Compound & Space group & Case & Theory & Remark & Result & measured \\
\hline
Cu$_2$ZnSnO$_4$ (copper zinc tin oxide) & P$\bar{3}$m1 & under 8 GPa pressure & DFT (LDA) & - & lattice parameter a 3.107 Å; cell parameter along the c axis 11.36 Å; crystal density 6.561 g/cc; mean nearest-neighbour (NN) spacing 1.846 Å; shortest Sn nearest-neighbour distance 2.125 Å; maximum first-shell bond length around tin 2.125 Å & - \\
PbFe2HfO6 & P4/mmm & at 6 GPa & SCAN & doubtful & maximum local spin moment 2.127 Bohr magnetons & - \\
TiBiAl2O6 & R3 & - & PET-OMat-S (machine-learned potential) & - & lowest ω$_{opt}$(Γ) (< 0 if imaginary) 125.1 1/cm & - \\
intermetallic CoNiIn$_2$ & P4/mmm & ε$_{biax}$ = +1% in the (100) plane & PET-OMat-S (machine-learned potential) & - & V/N 15.6 Å^3/atom & - \\
BeEr3VS7 & P63 & - & DFT-PBE & - & heat of formation -1.90 eV per atom & - \\
Nb2Ge & P-3m1 & - & DFT-PBEsol & - & V/N 17.8 Å^3/atom & - \\
Sc3GaO6 & R3 & at 4 GPa & DFT (LDA) & doubtful & directionally averaged hole effective mass (harmonic mean) 1.377 m0 & - \\
2H-carborundum & - & ε$_{biax}$ = +0.75% in the (10$\bar{1}$0) plane & GW (G₀W₀@PBEsol) & - & theoretical energy band gap 3.07 eV & unstrained SiC (2H, P63mc): band gap = 3.2 eV \\